First-principles data

Formula & Symmetry & Method & Calculated bandgap energy [eV] \\
\hline
cubic TlRa$_2$NbO$_6$ & Fm$\bar{3}$m & DFT-HSE06 & 3.50 \\
monoclinic Tl$_2$MgSiSe$_4$ & C2 & r2SCAN+rVV10 & 2.09 \\